Relaxed structures from a DFT study of Ga on Si's site at the Si core of the Lomer edge dislocation in SiC (F-43m)

They can include metastable forms and reference structures, such as a clean host or a free molecule. Learned potentials proposed many of the starting structures, and made any amorphous part.

The defect in the dipole's cell (C280GaSi279, charge +1, net moment 0.3 μB), relaxed in r2SCAN:
560
Lattice="15.3561 -15.482 -1.5404 15.3562 15.482 1.5401 0 0 12.3218" pbc="T T T"
Si 15.318 -13.823 0.001
C 13.917 -12.657 0.001
C 16.972 -12.729 0.001
Si 15.748 -9.4 0.001
Si 18.826 -9.441 0.002
Si 12.739 -9.325 0.001
Si 9.73 -9.212 0
C 14.277 -8.269 0
C 17.311 -8.305 -0.001
C 20.42 -8.335 -0.008
C 8.188 -8.2 0
C 11.271 -8.212 0
Si 6.647 -5.168 0
Si 9.726 -5.168 0
Si 12.736 -5.078 0
Si 15.732 -4.992 -0.001
Si 18.818 -4.947 -0.001
Si 21.966 -4.877 0
Si 25.123 -4.878 0
C 8.187 -4.185 0
C 5.176 -4.065 0
C 11.198 -4.065 -0.001
C 14.164 -3.909 -0.001
C 17.212 -3.859 -0.001
C 20.338 -3.789 -0.001
C 26.75 -3.79 0
C 23.544 -3.691 0
Si 7.035 -1.051 -0.002
Si 9.338 -1.05 -0.002
Si 4.175 -0.686 -0.001
Si 12.197 -0.685 -0.002
Si 1.128 -0.585 0.002
Si 15.245 -0.584 -0.001
Si 18.352 -0.518 -0.001
Si 28.735 -0.518 0.001
Si 21.549 -0.367 -0.001
Si 25.54 -0.368 0.001
C 15.07 -14.908 1.541
Si 14.074 -11.568 1.541
Si 17.121 -11.632 1.541
C 18.744 -10.564 1.54
C 15.66 -10.494 1.54
C 12.676 -10.379 1.54
Si 8.187 -7.188 1.54
Si 11.274 -7.192 1.54
Si 14.288 -7.201 1.54
Si 17.324 -7.193 1.54
Si 20.43 -7.195 1.54
Si 23.544 -7.201 1.54
C 6.64 -6.182 1.541
C 9.735 -6.182 1.54
C 12.779 -6.122 1.54
C 15.786 -6.084 1.54
C 18.862 -6.07 1.54
C 21.987 -6.03 1.54
Si 8.187 -3.183 1.539
Si 5.248 -3.024 1.54
Si 11.124 -3.023 1.539
Si 14.039 -2.825 1.54
Si 17.093 -2.76 1.54
Si 20.255 -2.667 1.54
Si 26.834 -2.667 1.541
Si 23.545 -2.538 1.54
C 6.77 -2.058 1.539
C 9.603 -2.057 1.539
C 3.929 -1.764 1.541
C 12.444 -1.762 1.54
C 15.462 -1.671 1.54
C 18.557 -1.612 1.54
C 28.531 -1.612 1.541
C 21.77 -1.48 1.54
C 25.318 -1.481 1.541
Si 6.247 1.414 1.531
Si 10.126 1.414 1.531
Si 3.057 1.595 1.542
Si 13.317 1.596 1.541
Si 16.412 1.659 1.539
Si 19.437 1.754 1.539
Si 27.652 1.754 1.541
Si 22.256 2.08 1.539
Si 24.834 2.08 1.541
C 8.187 2.263 1.453
C 4.794 2.65 1.542
C 11.58 2.65 1.542
C 14.759 2.752 1.541
C 17.815 2.825 1.54
C 20.703 3.043 1.54
C 26.386 3.043 1.541
C 23.544 3.318 1.54
Si 6.604 5.968 1.549
Si 9.771 5.968 1.549
Si 12.905 6.04 1.542
Si 15.983 6.081 1.541
Si 18.992 6.157 1.54
Si 22.002 6.27 1.54
C 8.188 7.117 1.543
C 11.311 7.147 1.533
C 14.42 7.176 1.54
C 17.455 7.212 1.541
C 20.46 7.27 1.541
Si 18.994 10.404 1.541
Si 12.913 10.535 1.54
Si 15.999 10.49 1.541
C 14.519 11.622 1.541
C 17.566 11.572 1.541
Si 15.318 -13.823 3.082
C 13.917 -12.657 3.081
C 16.973 -12.729 3.081
Si 15.748 -9.4 3.08
Si 18.826 -9.441 3.079
Si 12.739 -9.324 3.081
Si 9.73 -9.212 3.081
C 14.276 -8.268 3.08
C 17.311 -8.305 3.081
C 20.42 -8.335 3.088
C 8.188 -8.199 3.081
C 11.271 -8.212 3.08
Si 6.647 -5.167 3.081
Si 9.726 -5.167 3.081
Si 12.735 -5.077 3.08
Si 15.731 -4.992 3.08
Si 18.818 -4.947 3.081
Si 21.966 -4.877 3.08
Si 25.123 -4.878 3.081
C 8.187 -4.184 3.081
C 5.176 -4.065 3.081
C 11.198 -4.064 3.08
C 14.164 -3.909 3.08
C 17.212 -3.859 3.08
C 20.338 -3.789 3.08
C 26.75 -3.79 3.082
C 23.544 -3.691 3.081
Si 7.037 -1.053 3.081
Si 9.335 -1.052 3.081
Si 4.181 -0.683 3.081
Si 12.191 -0.681 3.08
Si 1.13 -0.585 3.082
Si 15.243 -0.584 3.08
Si 18.351 -0.518 3.08
Si 28.736 -0.518 3.082
Si 21.549 -0.367 3.08
Si 25.54 -0.368 3.081
C 5.903 0.366 3.081
C 10.471 0.366 3.081
C 2.804 0.512 3.081
C 13.571 0.512 3.08
C 16.661 0.574 3.08
C 19.759 0.671 3.08
C 27.328 0.67 3.081
C 22.727 1.065 3.08
C 24.362 1.065 3.081
Ga 8.187 3.648 3.081
Si 4.905 3.776 3.081
Si 11.47 3.775 3.081
Si 14.609 3.849 3.08
Si 17.657 3.914 3.08
Si 20.609 4.094 3.08
Si 26.479 4.095 3.081
Si 23.544 4.282 3.081
C 6.505 4.854 3.081
C 9.871 4.854 3.081
C 12.987 4.918 3.081
C 16.072 4.987 3.081
C 19.056 5.102 3.081
C 22.014 5.265 3.08
C 25.075 5.265 3.081
Si 11.302 8.286 3.081
Si 14.407 8.288 3.081
Si 17.443 8.281 3.081
Si 20.457 8.29 3.081
C 12.869 9.411 3.081
C 15.944 9.397 3.082
C 18.952 9.359 3.081
C 9.745 9.451 3.081
Si 14.638 12.722 3.082
Si 17.691 12.656 3.082
C 16.269 13.81 3.082
C 15.069 -14.908 4.622
Si 14.077 -11.568 4.621
Si 17.127 -11.635 4.62
C 18.764 -10.563 4.62
C 15.667 -10.494 4.62
C 12.678 -10.379 4.621
Si 8.187 -7.188 4.621
Si 11.274 -7.192 4.621
Si 14.289 -7.201 4.621
Si 17.325 -7.194 4.621
Si 20.43 -7.195 4.622
Si 23.544 -7.203 4.618
C 6.64 -6.182 4.621
C 9.735 -6.182 4.621
C 12.779 -6.123 4.62
C 15.787 -6.084 4.62
C 18.863 -6.07 4.623
C 21.988 -6.032 4.622
Si 8.187 -3.183 4.622
Si 5.248 -3.024 4.622
Si 11.124 -3.023 4.621
Si 14.039 -2.825 4.62
Si 17.093 -2.76 4.62
Si 20.255 -2.667 4.621
Si 26.834 -2.667 4.622
Si 23.545 -2.538 4.621
C 6.77 -2.058 4.623
C 9.603 -2.057 4.623
C 3.929 -1.764 4.622
C 12.444 -1.762 4.62
C 15.462 -1.671 4.62
C 18.557 -1.612 4.62
C 28.53 -1.612 4.622
C 21.77 -1.48 4.621
C 25.318 -1.481 4.622
Si 6.246 1.414 4.63
Si 10.126 1.414 4.63
Si 3.057 1.595 4.621
Si 13.317 1.596 4.619
Si 16.412 1.659 4.62
Si 19.437 1.754 4.62
Si 27.652 1.754 4.622
Si 22.256 2.08 4.62
Si 24.834 2.08 4.622
C 11.58 2.65 4.619
C 4.794 2.65 4.619
C 14.759 2.752 4.62
C 17.815 2.825 4.621
C 20.703 3.043 4.621
C 26.386 3.043 4.621
C 23.544 3.318 4.621
Si 6.604 5.968 4.612
Si 9.771 5.968 4.612
Si 12.905 6.04 4.62
Si 15.983 6.081 4.62
Si 18.992 6.158 4.62
Si 22.002 6.27 4.621
C 8.188 7.117 4.619
C 11.311 7.147 4.629
C 14.42 7.176 4.622
C 17.455 7.213 4.622
C 20.46 7.27 4.621
Si 18.995 10.405 4.622
Si 12.913 10.535 4.622
Si 16 10.49 4.622
C 14.519 11.622 4.622
C 17.567 11.572 4.622
C 8.188 2.263 4.708
Si 15.317 -13.823 6.162
C 13.917 -12.656 6.162
C 16.97 -12.728 6.161
Si 15.751 -9.401 6.161
Si 18.831 -9.445 6.16
Si 12.74 -9.325 6.161
Si 9.73 -9.212 6.161
C 20.433 -8.352 6.16
C 14.279 -8.269 6.16
C 17.316 -8.307 6.16
C 8.188 -8.2 6.161
C 11.272 -8.212 6.161
Si 6.647 -5.168 6.162
Si 9.726 -5.168 6.161
Si 12.736 -5.078 6.161
Si 15.732 -4.992 6.161
Si 18.819 -4.947 6.162
Si 21.967 -4.878 6.161
Si 25.122 -4.878 6.161
C 8.187 -4.185 6.162
C 5.176 -4.066 6.162
C 11.198 -4.065 6.161
C 14.164 -3.909 6.16
C 17.213 -3.859 6.161
C 20.338 -3.789 6.161
C 26.749 -3.79 6.162
C 23.544 -3.691 6.162
Si 7.035 -1.05 6.164
Si 9.338 -1.05 6.164
Si 4.175 -0.686 6.164
Si 12.197 -0.685 6.163
Si 1.128 -0.585 6.162
Si 15.245 -0.584 6.16
Si 18.352 -0.517 6.16
Si 28.735 -0.518 6.162
Si 21.549 -0.367 6.16
Si 25.54 -0.368 6.162
C 5.886 0.359 6.167
C 10.488 0.359 6.167
C 2.8 0.511 6.162
C 13.574 0.512 6.16
C 16.663 0.574 6.16
C 19.76 0.671 6.16
C 27.328 0.671 6.162
C 22.727 1.065 6.161
C 24.362 1.065 6.162
Si 8.188 3.597 6.151
Si 4.911 3.757 6.157
Si 11.464 3.757 6.157
Si 14.603 3.847 6.16
Si 17.655 3.913 6.16
Si 20.608 4.094 6.16
Si 26.48 4.095 6.162
Si 23.544 4.283 6.161
C 6.598 4.784 6.154
C 9.777 4.784 6.154
C 12.968 4.918 6.16
C 16.065 4.988 6.161
C 19.054 5.102 6.161
C 22.013 5.265 6.161
C 25.075 5.265 6.161
Si 11.302 8.287 6.163
Si 14.406 8.288 6.162
Si 17.442 8.281 6.161
Si 20.456 8.29 6.161
C 9.744 9.45 6.162
C 12.868 9.411 6.165
C 15.944 9.397 6.162
C 18.952 9.359 6.162
Si 14.637 12.722 6.162
Si 17.691 12.656 6.162
C 16.269 13.81 6.162
C 15.068 -14.908 7.702
Si 14.077 -11.568 7.702
Si 17.126 -11.635 7.702
C 18.763 -10.563 7.701
C 15.667 -10.493 7.701
C 12.679 -10.379 7.701
Si 8.187 -7.188 7.701
Si 11.275 -7.193 7.701
Si 14.29 -7.201 7.701
Si 17.328 -7.196 7.701
Si 20.436 -7.203 7.701
Si 23.544 -7.204 7.701
C 6.639 -6.183 7.702
C 9.736 -6.183 7.701
C 12.78 -6.123 7.701
C 15.789 -6.085 7.7
C 18.867 -6.075 7.701
C 21.989 -6.034 7.701
Si 8.187 -3.184 7.702
Si 5.248 -3.025 7.702
Si 11.125 -3.024 7.702
Si 14.04 -2.827 7.701
Si 17.094 -2.759 7.7
Si 20.255 -2.667 7.701
Si 26.833 -2.667 7.702
Si 23.545 -2.537 7.701
C 6.77 -2.059 7.703
C 9.604 -2.058 7.703
C 3.927 -1.766 7.703
C 12.447 -1.765 7.702
C 15.462 -1.671 7.7
C 18.557 -1.612 7.7
C 28.53 -1.612 7.702
C 21.771 -1.48 7.701
C 25.317 -1.48 7.702
Si 6.225 1.423 7.701
Si 10.148 1.424 7.701
Si 3.049 1.594 7.701
Si 13.324 1.594 7.7
Si 16.414 1.659 7.7
Si 19.437 1.754 7.7
Si 27.651 1.754 7.702
Si 22.256 2.08 7.7
Si 24.834 2.08 7.702
C 8.188 2.389 7.704
C 4.782 2.652 7.701
C 11.593 2.651 7.701
C 14.761 2.753 7.701
C 17.815 2.825 7.701
C 20.703 3.043 7.701
C 26.386 3.044 7.702
C 23.544 3.318 7.701
Si 6.624 5.951 7.697
Si 9.752 5.952 7.697
Si 12.9 6.037 7.7
Si 15.98 6.081 7.701
Si 18.991 6.157 7.701
Si 22.001 6.27 7.701
C 8.188 7.113 7.7
C 11.299 7.129 7.701
C 14.416 7.174 7.702
C 17.453 7.212 7.702
C 20.46 7.27 7.701
Si 18.994 10.404 7.702
Si 12.913 10.535 7.703
Si 15.999 10.49 7.702
C 14.518 11.622 7.703
C 17.566 11.572 7.702
Si 15.316 -13.823 9.243
C 13.917 -12.656 9.242
C 16.97 -12.728 9.242
Si 15.751 -9.401 9.242
Si 18.831 -9.445 9.243
Si 12.741 -9.325 9.242
Si 9.73 -9.212 9.242
C 20.433 -8.352 9.242
C 14.279 -8.269 9.241
C 17.316 -8.307 9.241
C 8.188 -8.2 9.242
C 11.272 -8.213 9.241
Si 6.647 -5.169 9.242
Si 9.727 -5.169 9.241
Si 12.737 -5.078 9.241
Si 15.733 -4.993 9.24
Si 18.819 -4.947 9.24
Si 21.967 -4.878 9.241
Si 25.122 -4.878 9.242
C 8.187 -4.186 9.242
C 5.176 -4.066 9.242
C 11.199 -4.066 9.241
C 14.166 -3.91 9.24
C 17.213 -3.859 9.24
C 20.338 -3.789 9.24
C 26.749 -3.79 9.241
C 23.544 -3.691 9.241
Si 7.035 -1.05 9.242
Si 9.337 -1.049 9.242
Si 4.175 -0.686 9.242
Si 12.197 -0.685 9.241
Si 1.127 -0.586 9.243
Si 15.246 -0.585 9.24
Si 18.353 -0.518 9.24
Si 28.735 -0.518 9.242
Si 21.549 -0.367 9.241
Si 25.54 -0.367 9.242
C 5.895 0.367 9.242
C 10.478 0.368 9.242
C 2.8 0.511 9.242
C 13.574 0.512 9.241
C 16.662 0.574 9.241
C 19.76 0.671 9.241
C 27.328 0.671 9.242
C 22.727 1.065 9.241
C 24.362 1.065 9.242
Si 8.188 3.602 9.242
Si 4.908 3.757 9.242
Si 11.466 3.757 9.242
Si 14.604 3.847 9.241
Si 17.655 3.913 9.241
Si 20.608 4.094 9.241
Si 26.48 4.095 9.242
Si 23.544 4.283 9.241
C 6.598 4.784 9.242
C 9.777 4.784 9.242
C 12.968 4.918 9.242
C 16.065 4.988 9.242
C 19.054 5.102 9.242
C 22.013 5.265 9.241
C 25.075 5.265 9.242
Si 11.295 8.279 9.242
Si 14.404 8.286 9.242
Si 17.441 8.281 9.242
Si 20.456 8.29 9.241
C 9.743 9.448 9.242
C 12.864 9.406 9.242
C 15.942 9.395 9.242
C 18.951 9.358 9.242
Si 14.637 12.722 9.242
Si 17.689 12.655 9.243
C 16.268 13.81 9.242
C 15.068 -14.909 10.783
Si 14.077 -11.569 10.783
Si 17.127 -11.635 10.783
C 18.764 -10.563 10.783
C 15.667 -10.493 10.782
C 12.678 -10.379 10.782
Si 8.187 -7.188 10.782
Si 11.274 -7.192 10.782
Si 14.289 -7.201 10.782
Si 17.326 -7.194 10.781
Si 20.43 -7.195 10.78
Si 23.544 -7.203 10.785
C 6.64 -6.183 10.782
C 9.736 -6.182 10.782
C 12.78 -6.123 10.781
C 15.787 -6.084 10.781
C 18.863 -6.07 10.778
C 21.988 -6.032 10.781
Si 8.187 -3.184 10.781
Si 5.248 -3.025 10.782
Si 11.125 -3.024 10.781
Si 14.04 -2.827 10.78
Si 17.094 -2.76 10.78
Si 20.255 -2.667 10.781
Si 26.833 -2.667 10.782
Si 23.545 -2.538 10.782
C 6.77 -2.059 10.78
C 9.604 -2.058 10.78
C 3.927 -1.766 10.781
C 12.447 -1.765 10.78
C 15.463 -1.671 10.781
C 18.557 -1.612 10.781
C 28.53 -1.613 10.782
C 21.771 -1.48 10.781
C 25.318 -1.481 10.782
Si 6.224 1.423 10.783
Si 10.148 1.424 10.783
Si 3.049 1.593 10.783
Si 13.324 1.594 10.782
Si 16.414 1.659 10.781
Si 19.437 1.754 10.781
Si 27.651 1.754 10.783
Si 22.256 2.08 10.781
Si 24.834 2.08 10.782
C 8.188 2.389 10.779
C 4.782 2.652 10.783
C 11.593 2.651 10.783
C 14.761 2.753 10.782
C 17.815 2.825 10.782
C 20.703 3.043 10.781
C 26.386 3.044 10.782
C 23.544 3.318 10.782
Si 6.624 5.951 10.786
Si 9.752 5.952 10.786
Si 12.9 6.037 10.783
Si 15.98 6.081 10.782
Si 18.991 6.157 10.781
Si 22.001 6.27 10.782
C 8.188 7.113 10.783
C 11.299 7.129 10.783
C 14.416 7.174 10.783
C 17.453 7.212 10.782
C 20.459 7.269 10.782
Si 18.993 10.404 10.782
Si 12.912 10.535 10.781
Si 15.998 10.489 10.782
C 14.518 11.622 10.782
C 17.565 11.571 10.783
C 5.886 0.358 12.316
C 10.487 0.359 12.316
C 2.8 0.511 12.323
C 13.574 0.512 12.322
C 16.662 0.574 12.321
C 19.76 0.67 12.321
C 27.328 0.67 12.323
C 22.727 1.065 12.321
C 24.362 1.065 12.322
Si 8.187 3.597 12.333
Si 4.911 3.757 12.327
Si 11.464 3.757 12.326
Si 14.603 3.847 12.323
Si 17.654 3.913 12.322
Si 20.608 4.094 12.321
Si 26.48 4.095 12.323
Si 23.544 4.283 12.322
C 6.598 4.784 12.329
C 9.777 4.784 12.329
C 12.968 4.918 12.323
C 16.065 4.987 12.323
C 19.054 5.102 12.322
C 22.013 5.265 12.322
C 25.075 5.265 12.322
Si 11.302 8.287 12.321
Si 14.406 8.288 12.322
Si 17.442 8.281 12.322
Si 20.456 8.29 12.322
C 9.744 9.45 12.321
C 12.868 9.411 12.32
C 15.944 9.396 12.323
C 18.952 9.358 12.323
Si 14.637 12.722 12.323
Si 17.689 12.655 12.322
C 16.268 13.81 12.323
